We ran DFT (PBEsol) on the (010) surface of α-HGaO2 in Pnma (4.5 Å film) and found that its extent of the slab's atomic coordinates along the surface normal is 5.316 Å and its separation of the closest pair of atoms is 1.004 Å.